* Mn3Nb2Sc [P4/mmm]: LDA near-Fermi-level density of states (DOS, window half-width ≈ 0.2 eV) 1.126 states/eV per atom, spin polarisation in the vicinity of the Fermi level -39.36 %, maximum atom-resolved spin moment 1.699 μB
* RhSrF6 [R-3]: PBEsol near-Fermi-level density of states (DOS, window half-width ≈ 0.2 eV) 0.960 states/eV per atom, spin polarisation in the vicinity of the Fermi level -98.89 %, G_VRH 8.30 GPa, polycrystalline Young's modulus (Hill) 15.32 GPa, elastic stiffness c11 13.31 GPa, elastic stiffness c12 -7.61 GPa
* MnP-type nickel monosilicide [Pnma], biaxially strained by +1% in the (100) plane: rSCAN (remark: doubtful) near-Fermi-level density of states (DOS, window half-width ≈ 0.2 eV) 0.243 states/eV per atom
* Cu2PbSrAs2 [P-3m1], using the SrBaCu2As2 cell parameters: r2SCAN+SOC near-Fermi-level density of states (DOS, window half-width ≈ 0.2 eV) 0.231 states/eV per atom
* Cu2MgSrGe2 [P-3m1], using the SrMgZn2Ge2 cell parameters: PBEsol near-Fermi-level density of states (DOS, window half-width ≈ 0.2 eV) 0.451 states/eV per atom, unscreened plasma energy averaged over polarisation directions 4.551 eV, ωp (basal plane) 4.787 eV, unscreened plasma frequency along c 4.037 eV, product of resistivity and electron mean free path, averaged over directions 15.33 10⁻¹⁶ Ω m², basal-plane ρλ 14.12 10⁻¹⁶ Ω m²
* Mo3Ir [Pm-3n], at 5 GPa: WC near-Fermi-level density of states (DOS, window half-width ≈ 0.2 eV) 1.106 states/eV per atom
* Ag4Si [Cmmm]: HSE03 near-Fermi-level density of states (DOS, window half-width ≈ 0.2 eV) 0.322 states/eV per atom
* Hf3TaN [Pm-3m]: MS0 near-Fermi-level density of states (DOS, window half-width ≈ 0.2 eV) 0.539 states/eV per atom
* BaNiRhP2 [I-4m2]: AM05 near-Fermi-level density of states (DOS, window half-width ≈ 0.2 eV) 0.830 states/eV per atom
* InCaGe [P63/mmc]: GAM near-Fermi-level density of states (DOS, window half-width ≈ 0.2 eV) 0.516 states/eV per atom
* LaRu2GeP [I4mm], on the lattice of SrRu2GeP: LDA near-Fermi-level density of states (DOS, window half-width ≈ 0.2 eV) 0.463 states/eV per atom
* PdTiAs [P-62m]: LDA near-Fermi-level density of states (DOS, window half-width ≈ 0.2 eV) 0.991 states/eV per atom, spin polarisation in the vicinity of the Fermi level 3.86 %, maximum atom-resolved spin moment 0.127 μB
* CoLuSi [P4/nmm]: HISS near-Fermi-level density of states (DOS, window half-width ≈ 0.2 eV) 0.264 states/eV per atom
* CuCaSr2 [P4mm], using the Sr2CaAu cell parameters: r2SCAN+rVV10 (remark: doubtful) near-Fermi-level density of states (DOS, window half-width ≈ 0.2 eV) 0.920 states/eV per atom, ⟨vF⟩ 3.314 10⁵ m/s
* NbTi3Sb2P2 [P3m1], +3% uniaxial strain along [0001], other dimensions held: PBEsol near-Fermi-level density of states (DOS, window half-width ≈ 0.2 eV) 0.450 states/eV per atom, strain-induced change in total energy 9.713 meV atom⁻¹, uniaxial tensile stress (negative in compression) 5.650 GPa
* In4TaHf [P4/mmm], biaxially strained by +1% in the (001) plane: WC+SOC near-Fermi-level density of states (DOS, window half-width ≈ 0.2 eV) 0.492 states/eV per atom
* Zr3Zn [P-6m2]: PBEsol near-Fermi-level density of states (DOS, window half-width ≈ 0.2 eV) 0.916 states/eV per atom, ⟨vF⟩ 3.360 10⁵ m/s, unscreened plasma energy averaged over polarisation directions 4.170 eV, ωp (basal plane) 4.540 eV, unscreened plasma frequency along c 3.310 eV, product of resistivity and electron mean free path, averaged over directions 12.91 10⁻¹⁶ Ω m²
* L12 InAg3, +0.5% [111] uniaxial strain: WC near-Fermi-level density of states (DOS, window half-width ≈ 0.2 eV) 0.298 states/eV per atom, ⟨vF⟩ 12.21 10⁵ m/s
* B2 MnPd [Pm-3m], +2% biaxial strain in the (110) plane: r2SCAN+rVV10 (remark: not the ground state) near-Fermi-level density of states (DOS, window half-width ≈ 0.2 eV) 0.497 states/eV per atom, spin polarisation in the vicinity of the Fermi level -42.68 %, maximum atom-resolved spin moment 4.256 μB; vs measured: unstrained MnPd (CuAuI type, P4/mmm): ordered moment = 4.4 μB (for Mn, 298 K, neutron diffraction)
* AlW3Mo4 [Pmmm]: SOGGA near-Fermi-level density of states (DOS, window half-width ≈ 0.2 eV) 0.760 states/eV per atom
* W3Mo [Cmmm]: HSE06 near-Fermi-level density of states (DOS, window half-width ≈ 0.2 eV) 0.340 states/eV per atom, ⟨vF⟩ 8.472 10⁵ m/s
* GaRh6Mo [P4/mmm]: r2SCAN near-Fermi-level density of states (DOS, window half-width ≈ 0.2 eV) 0.602 states/eV per atom
* Pd3Se2 [R32], at 10 GPa: rSCAN near-Fermi-level density of states (DOS, window half-width ≈ 0.2 eV) 0.332 states/eV per atom
* CuZr2P [Amm2]: PBEsol near-Fermi-level density of states (DOS, window half-width ≈ 0.2 eV) 0.612 states/eV per atom, ⟨vF⟩ 3.675 10⁵ m/s, G_VRH 90.65 GPa, polycrystalline Young's modulus (Hill) 228.2 GPa, unscreened plasma energy averaged over polarisation directions 3.789 eV, product of resistivity and electron mean free path, averaged over directions 13.66 10⁻¹⁶ Ω m²
* GaSbAs2 [R-3m], using the GaAlAs2 cell parameters: SOGGA near-Fermi-level density of states (DOS, window half-width ≈ 0.2 eV) 0.286 states/eV per atom, ⟨vF⟩ 13.56 10⁵ m/s, unscreened plasma energy averaged over polarisation directions 9.267 eV, ωp (basal plane) 9.091 eV, unscreened plasma frequency along c 9.611 eV, product of resistivity and electron mean free path, averaged over directions 8.658 10⁻¹⁶ Ω m²
* Ag3CaB [P-6m2]: OFR2 near-Fermi-level density of states (DOS, window half-width ≈ 0.2 eV) 0.394 states/eV per atom
* Ru3Ir [Pmm2]: PBEsol near-Fermi-level density of states (DOS, window half-width ≈ 0.2 eV) 0.811 states/eV per atom, unscreened plasma energy averaged over polarisation directions 8.207 eV, product of resistivity and electron mean free path, averaged over directions 4.983 10⁻¹⁶ Ω m², energy relative to the P63/mmc phase 7.14 meV atom⁻¹
* PdRuSc2 [P4/mmm], using the Sc2RuNi cell parameters: PBEsol near-Fermi-level density of states (DOS, window half-width ≈ 0.2 eV) 0.312 states/eV per atom
* Pd2YMg2 [I4/mmm], using the Mg2YNi2 cell parameters: HISS near-Fermi-level density of states (DOS, window half-width ≈ 0.2 eV) 0.404 states/eV per atom
* quaternary Heusler SnNiCoMn, +1% (001) biaxial strain, out-of-plane dimension fixed: HSE06 near-Fermi-level density of states (DOS, window half-width ≈ 0.2 eV) 0.174 states/eV per atom, spin polarisation in the vicinity of the Fermi level 43.28 %, maximum atom-resolved spin moment 4.150 μB, strain-induced change in total energy 2.306 meV atom⁻¹, mean in-plane stress σ∥ (positive = tensile) 2.618 GPa
* BaIr2Co [R3m]: WC near-Fermi-level density of states (DOS, window half-width ≈ 0.2 eV) 0.908 states/eV per atom, ⟨vF⟩ 2.740 10⁵ m/s, spin polarisation in the vicinity of the Fermi level -13.59 %, maximum atom-resolved spin moment 1.499 μB
* CuIr2Nb [P4/mmm]: LDA (VWN) near-Fermi-level density of states (DOS, window half-width ≈ 0.2 eV) 0.248 states/eV per atom, ⟨vF⟩ 5.062 10⁵ m/s